First-principles data

With DFT-r2SCAN, we obtain for Y3RuB7 in Cmcm an electron occupation of the 4d subshell per yttrium atom of 2.0, a centre of gravity of the occupied Y 4d states with respect to the Fermi energy of -3.34 eV, an electron occupation of the 4d subshell per ruthenium atom of 7.0, a centre of gravity of the occupied Ru 4d states with respect to the Fermi energy of -3.56 eV, an electron occupation of the 2p subshell per boron atom of 2.4 and a centre of gravity of the occupied B 2p states with respect to the Fermi energy of -4.07 eV.
Calculations on C7H10BrNO4S in P-1 with r2SCAN+rVV10 yield an electron occupation of the 2p subshell per carbon atom of 2.8, a carbon 2p band centre (filled states only, valence band top at zero) of -4.41 eV, an electron occupation of the 1s subshell per hydrogen atom of 0.6, a hydrogen 1s band centre (filled states only, valence band top at zero) of -5.92 eV, an electron occupation of the 2p subshell per oxygen atom of 4.9 and an oxygen 2p band centre (filled states only, valence band top at zero) of -3.80 eV.
Calculations on Ag2Au3Ga2 in C2/m with DFT-r2SCAN yield an electron occupation of the 4p subshell per gallium atom of 2.4 and a centre of gravity of the occupied Ga 4p states with respect to the Fermi energy of -4.18 eV.
With r2SCAN+rVV10, we obtain for Cs2RuO3 in P-62c an electron occupation of the 5p subshell per cesium atom of 5.9, a cesium 5p band centre (filled states only, valence band top at zero) of -8.14 eV, an electron occupation of the 4d subshell per ruthenium atom of 6.0, a ruthenium 4d band centre (filled states only, valence band top at zero) of -3.32 eV, an electron occupation of the 2p subshell per oxygen atom of 4.9 and an oxygen 2p band centre (filled states only, valence band top at zero) of -3.49 eV.